Computed values

a-InGaZnO4 with a surface OH coverage of 6.9 per nm², tetrakis(dimethylamido)hafnium adsorbed on a full inhibitor layer of butanethiol (bound by BuSH + OH* → C4H9S* + H2O; 5.2 per nm²), less one molecule per cell,, 1.16 nm² supercell, gas pressure 10 Pa | transition-state theory on r2SCAN+rVV10 (remark: not checked against measurements; one patch of a glass that a learned potential made; the slab has a lower form; with estimated vibrations) | log₁₀ of the equilibrium fractional surface coverage of the undissociated molecule at 250 °C, reactions excluded: -9.7
gaseous IrF(CO)⁺, doublet, cation of: carbonylfluoroiridium | ωB97X-D3(BJ) | r(Ir-F): 1.807 Å | r(Ir-C): 1.857 Å | angle C-Ir-F: 96 deg
F2 on Si(100)-(2×1) where every dimer carries one OH on one atom and one H on the other, the OH always on the same side of the row, coverage 0.85 per nm², reacted: split into 2 × F (on Si), 1 F-F bond opened | r2SCAN+rVV10 (remark: some Bader basins are ill defined) | Bader charge of the adsorbate, summed over its original atoms: -1.76 e
Cu2O (space group Pn-3m), As on Cu's site | DD-RSH-CAM (remark: this charge state isn't settled) | closest arsenic–oxygen distance, charge state +1: 2.12 Å | displacement of As from the lattice site in charge state +1: 0.02 Å | closest arsenic–oxygen distance, charge state 0: 2.12 Å | displacement of As from the lattice site in charge state 0: 0.00 Å